DFT results

Calculations on the gas-phase reaction PMe2Cl → PMe2 + Cl with PBE0-D3(BJ) yield a P-L bond length in the reactant (L = leaving ligand, bound through Cl) of 2.078 angstrom, a total Wiberg-Mayer bond index to the leaving ligand of 0.88, a relaxed bond force constant k_relaxed for the bond that dissociates of 239 N/m, a q_Bader(leaving ligand) in the reactant of -0.61 e and an unrelaxed electronic dissociation energy of 362 kJ mol⁻¹.